DFT results

According to r2SCAN molecular dynamics, a knocked-on nitrogen atom in Si2N2O (sinoite lattice with c < b < a, 3-fold Si-coordinated site, cell size 200 atoms, temperature 0 K, [0.71 -0.33 1] knock-on, 32° off the vector to a bonded neighbour, Si atom 1.4 Å ahead with a lateral offset of 0.9 Å) has a greatest kinetic energy of any other atom (after a recoil of 29.7 eV) of 5.4 eV.
According to r2SCAN molecular dynamics, a knocked-on oxygen atom in HfO2 (baddeleyite structure, monoclinic angle β = 99°, a < b < c, 0 K, cell size 192 atoms, knock-on atom 3-coordinated by hafnium, initial momentum tilted about 3° from [010] and 40° from one of its outward bond vectors, recoil axis offset 1.2 Å from the oxygen atom 2.5 Å ahead) has a greatest kinetic energy of any other atom (after a recoil of 11.9 eV) of 1.0 eV, a greatest kinetic energy of any other atom (after a recoil of 14.3 eV) of 1.5 eV, a greatest kinetic energy of any other atom (after a recoil of 17.2 eV) of 2.4 eV, a greatest kinetic energy of any other atom (after a recoil of 20.6 eV) of 3.2 eV, a greatest kinetic energy of any other atom (after a recoil of 22.6 eV) of 4.8 eV and a greatest kinetic energy of any other atom (after a recoil of 24.8 eV) of 7.2 eV.